DFT results

With optB88-vdW//rev-vdW-DF2, we obtain for CH2N(ads) → CH2(ads) + N(ads) on the Ru(0001) surface (remark: the same calculation in rev-vdW-DF2 missed its lab check) an activation barrier relative to the adsorbed reactant of 1.45 eV.
With r²SCAN+rVV10 on r²SCAN geometries, we obtain for cleavage through a sheet of N on Si sites in the (111) plane of cubic Si [Fd-3m] (nitrogen sheet concentration 1.95/nm², equivalent to 1 in every 4 primitive planar cells, neutral supercell, split at an interlayer distance of 2.36 Å) (remark: not checked against measurements) a W_sep(with N) − W_sep(pure) per N atom for rigid cleavage of -0.26 eV, a maximum traction under rigid separation (estimated at the r2SCAN peak-traction opening) of 24.5 GPa and a relative shift of the maximum traction from the pure-crystal value, estimated at the opening of maximum traction in r2SCAN of 7.6 %.
Calculations on Y-doped wurtzite AlN with Y on 16.7% of cation sites (zero pressure, one Al40Y8N48 SQS) with LDA yield a longitudinal wave velocity along the c axis at constant electric displacement of 9.09 km/s.
Calculations on the gas-phase reaction Ag(hfac)(PF3) → Ag(hfac) + PF3 (hfac: hexafluoroacetylacetonato) with PBE0-D3(BJ) (remark: not checked against measurements) yield a bond dissociation enthalpy at 298 K of 106.6 kJ mol⁻¹ and a ΔS_rxn at 298 K and 1 bar of 156 J/(mol K).
Calculations on the reaction Ru(chd)* → Ru* + chd* on Al-terminated RuAl(100) precovered with 9.3 Al per nm² (1.07 nm² cell, chd: 1,3-cyclohexadiene) with RPBE//rev-vdW-DF2 (remark: this method puts whole depositions too far uphill) yield a reaction energy with each species adsorbed separately of 0.89 eV.
With DD-PBE0 on HSE06 geometries, we obtain for the point defect Au_Si in low quartz (SiO2) (charge -2, spin 1/2, about C1 symmetry, nucleus: O with 1 Si at 1.56 Å and 1 Au at 2.22 Å, 2.22 Å from the atom with the most spin) (remark: the sign means little, as η is near 1) a ¹⁷O quadrupole coupling constant of -3.95 MHz.
Calculations on the aq. reaction forming SiF4 plus H2SO4 from HF plus SiF3(OS(O)2(OH)) (non-ionized species at 1 mol·L⁻¹ in pure water, solvent not modeled explicitly) with PBE0-D3(BJ)/SMD//B3LYP-D4 (remark: checked against only a few measurements; the continuum hydrates HF too weakly) yield a ΔG_rxn at 25 °C of -60.6 kJ mol⁻¹.
Calculations on interstitial Se inside the layer in free-standing monolayer WSSe (Janus 2H) with dielectric-dependent range-separated hybrid r²SCAN (remark: the same atoms are lower as another defect; such values missed their lab check) yield a charge-state transition level (2+/+) referenced to the VBM of 0.24 eV, a charge-state transition level (2+/+) under the CBM of 2.53 eV, an ε(+2/+1) vs. vacuum of -5.88 eV, a charge-state transition level (+/0) referenced to the VBM of 0.68 eV, a charge-state transition level (+/0) under the CBM of 2.09 eV and an ε(+1/0) vs. vacuum of -5.44 eV.
Calculations on an O atom (bonded to 1 In, 1 Ga and 1 Zn; 3.88 Å from the defect) at an O vacancy (charge 0; the missing O was bonded to 1 Ga and 3 Zn; nearest metals Ga at 1.5 Å, Zn at 1.5 Å, Zn at 2.6 Å, Zn at 2.7 Å and Ga at 3.6 Å) in InGaZnO4 in the amorphous state with LAK on r²SCAN geometries (remark: such values missed their lab check; a learned potential made the glass) yield a ¹⁷O C_Q of 4.90 MHz.
With r²SCAN+rVV10, we obtain for TiCl4 adsorbed on fluorinated wurtzite ZnO(10-10), with 11.9 F per nm² (coverage 0.75 per nm², intact) (remark: partly dissociated, with a bond stretched by over 18%; the surface is metastable, as it has a lower form; at best metastable, as a reacted form is lower in r2SCAN+rVV10; a bond of the surface opens) an adsorbate charge state from Bader charge analysis (net charge, electron gain negative) of -0.02 e and an adsorption-induced vacuum level shift of -0.15 eV.
With LAK + Landauer transport, we obtain for the asymmetric 51.7° grain boundary (6 -8 5)/(2 0 -1) (Σ25) in bcc Mo (remark: the same calculation in r2SCAN missed its lab check) a resistance–area product (RA) of 1.00 fΩ m², a ⟨R⟩ for electrons impinging from the (6 -8 5) grain of 53.6 %, a ⟨R⟩ for electrons impinging from the (2 0 -1) grain of 53.9 % and a G/A (Landauer) of 0.5357 ×10¹⁵ S/m².
Calculations on a nearest-neighbor H_i–Si_Zr pair in monoclinic ZrO2 (lowest-energy configuration for each charge state) with HSE06 (remark: not checked against measurements) yield a charge-state transition level (+/-) referenced to the VBM of 3.54 eV, a rate of change with pressure of E_T − E_V for the (+1/-1) level of 10 meV/GPa and a d[E_C − ε(+1/-1)]/dP of -13 meV/GPa.
With r2SCAN, we obtain for the point defect Br_O in baddeleyite-type HfO2 (oxygen site having 3 hafnium neighbours, mean distance 2.08 Å, excess of spin-up over spin-down worth 1 μB at charge +2 and 0 μB at charge +1) (remark: it has rearranged away from the named sites; one charge is never the lowest (negative U); such values missed their lab check) a ħΩ (charge +2, +2/+1 configuration coordinate) of 19 meV, a lattice relaxation energy in charge state +1, starting from the relaxed structure of charge state +2 of 1.18 eV, a dimensionless Huang–Rhys coupling constant S for the defect relaxing in charge state +1 from its charge +2 geometry of 43, a ħΩ (charge +1, +2/+1 configuration coordinate) of 23 meV and a luminescence band width at 0 K for capture of an electron by the defect with charge +2 of 0.52 eV.
Calculations on an isolated pair of neutral Kr and Ru atoms (lowest electronic state found, classical scattering by the repulsive part of the potential, by centre-of-mass energy) with scalar-relativistic r²SCAN (remark: not checked against measurements) yield a momentum-transfer cross section at 100 eV of 4.68 Å², a momentum-transfer cross section at 300 eV of 3.00 Å², a momentum-transfer cross section at 1000 eV of 1.64 Å² and a momentum-transfer cross section at 3000 eV of 0.858 Å².
Calculations on a nearest-neighbor Li_Ga–F_O pair in monoclinic Ga2O3 (lowest-energy configuration for each charge state) with DD-r²SCAN (remark: the supercell may bias an open shell's anisotropy; not checked against measurements) yield a biaxial strain coefficient of the formation energy, (001) plane, tensile strain positive, charge state q = 0 of -45 meV/% and a strain coefficient of the formation energy for uniaxial stress along [100], tension positive, charge state q = 0 of -29 meV/%.
With LAK on r²SCAN geometries, we obtain for an In atom (bonded to 5 O; to 6 O without the defect; 2.97 Å from the defect) at an O vacancy holding two H (charge +2; as one H on metal and a hydroxyl; the missing O was bonded to 3 In; nearest metals In at 1.8 Å, In at 2.2 Å, In at 2.3 Å, In at 3.7 Å and In at 3.7 Å) in amorphous In-Ga oxide (In:Ga = 3:1) (remark: such values missed their lab check, which had only other elements; a learned potential made the glass) a quadrupole coupling constant C_Q of ¹¹⁵In of 231 MHz.